Simulation summary

- Al2InGa3As6 [P31m], +1.6% biaxial strain in the (0001) plane, other dimensions held: PBE+D3(BJ) hole effective mass mh* harmonically averaged over directions 0.090 m0
- Al2SrB2O7 [R32, No. 155]: DFT (r2SCAN) (remark: doubtful) hole effective mass mh* harmonically averaged over directions 4.684 m0